| Crystal | Space group | Case | Theory | Remark | Result |
|---|---|---|---|---|---|
| monoclinic hafnium oxide | P21/c, monoclinic | point defect Ag_Hf, net spin 1 μB at charge +2 and 0 μB at charge +1, in a metastable form at charge +1 | HSE06 + one-dimensional multiphonon theory | the host also self-traps holes; such values missed their lab check badly, and real capture can be far faster | direct non-radiative multiphonon capture cross-section for holes at 300 K, defect initially in charge state +1 1.2e-20 cm²; direct non-radiative multiphonon capture cross-section for holes at 150 K, defect initially in charge state +1 8.8e-23 cm²; direct non-radiative multiphonon capture cross-section for holes at 450 K, defect initially in charge state +1 1.2e-19 cm²; hole capture coefficient Cp at 300 K by direct multiphonon capture, initial charge state +1 8.2e-14 cm³/s; local Arrhenius activation energy of the cross-section for capturing a hole at charge +1, near 300 K 0.16 eV |
| 4H-silicon carbide | - | V_C–Mg_Si complex, on the hexagonal site of Si and the quasi-cubic site of C, net spin 1 μB at charge +1 and 0 μB at charge 0 | DD-r2SCAN + one-dimensional multiphonon theory with HSE06 coupling | from an extrapolated curve; near or past the s-wave limit, so it only shows fast capture; such values missed their lab check badly, and real capture can be far faster | direct non-radiative multiphonon capture cross-section for holes at 300 K, defect initially in charge state 0 2.4e-14 cm² |
| alpha-gallium nitride | - | point defect Au_i, net spin 0 μB at charge +1 and 1 μB at charge 0, in a metastable form at charge +1 | r2SCAN + one-dimensional multiphonon theory with HSE06 coupling | one vibration describes it poorly; other routes probably dominate; such values missed their lab check badly, and real capture can be far faster | direct NMP electron capture cross section, 300 K, charge state +1 3.6e-17 cm² |
| β-silicon nitride | - | point defect Ir_Si, net spin 1 μB at charge 0 and 2 μB at charge -1 | r2SCAN + one-dimensional multiphonon theory with HSE06 coupling | the spin is unsure; from an extrapolated curve; other routes probably dominate; such values missed their lab check badly, and real capture can be far faster | direct non-radiative multiphonon capture cross-section for holes at 300 K, defect initially in charge state -1 1.4e-20 cm² |
| diamond cubic silicon | - | V_Si–Sn_Si complex, net spin 2 μB at charge 0 and 1 μB at charge -1 | HSE06 + one-dimensional multiphonon theory | it has rearranged away from the named sites; the spin is unsure; from an extrapolated curve; other routes probably dominate; such values missed their lab check badly, and real capture can be far faster | direct NMP electron capture cross section, 300 K, charge state 0 4.4e-22 cm²; direct NMP electron capture cross section, 150 K, charge state 0 9.4e-24 cm²; direct NMP electron capture cross section, 450 K, charge state 0 7.9e-21 cm²; direct multiphonon electron capture coefficient at 300 K for the defect in charge state 0 9e-15 cm³/s; Eσ for electron capture near 300 K, initial charge state q = 0 0.18 eV |
| β-Ga2O3 | C2/m | interstitial C, net spin 0 μB at charge +2 and 1 μB at charge +1 | HISS + one-dimensional multiphonon theory with HSE06 coupling | one charge is never the lowest (negative U); from an extrapolated curve; other routes probably dominate; such values missed their lab check badly, and real capture can be far faster | direct NMP electron capture cross section, 300 K, charge state +2 4.6e-15 cm² |
| InGaZnO4 | P2/m | Se on O's site, with its cations ordered, on the O site with 1 Ga + 3 In neighbours at a mean 2.15 Å, net spin 1 μB at charge +1 and 0 μB at charge 0, in a metastable form at charge +1 | HISS + one-dimensional multiphonon theory with HSE06 coupling | one charge is never the lowest (negative U); other routes probably dominate; depends on where the coupling is taken; such values missed their lab check badly, and real capture can be far faster | direct NMP electron capture cross section, 300 K, charge state +1 1e-24 cm² |
| wurtzite aluminum nitride | - | point defect C_i, net spin 0 μB at charge +4 and 1 μB at charge +3 | HSE06 + one-dimensional multiphonon theory | one charge is never the lowest (negative U); the same atoms are lower as another defect; an unsure charge correction; the repulsion is overstated; such values missed their lab check badly, and real capture can be far faster | direct non-radiative multiphonon capture cross-section for holes at 300 K, defect initially in charge state +3 1.5e-23 cm²; direct non-radiative multiphonon capture cross-section for holes at 450 K, defect initially in charge state +3 1.6e-22 cm²; hole capture coefficient Cp at 300 K by direct multiphonon capture, initial charge state +3 1.4e-16 cm³/s; local Arrhenius activation energy of the cross-section for capturing a hole at charge +3, near 300 K 0.16 eV |